Simulation summary

amorphous InGaZnO4 of low density (5.24 g/cm³), Ga atom (bonded to 4 O; 3.65 Å from the defect) at interstitial H (charge -1; as H on metal; nearest metals Zn at 1.7 Å, Zn at 1.8 Å, Zn at 3.5 Å, Ga at 3.6 Å and In at 3.7 Å)
functional: DFT (r2SCAN)
remark: such values missed their lab check; a learned potential made the glass; usually not the lowest form at this charge; includes a lasting rearrangement of the glass
gallium-71 quadrupolar coupling C_Q: 10.1 MHz
quadrupolar asymmetry parameter η$_{Q}$: 0.22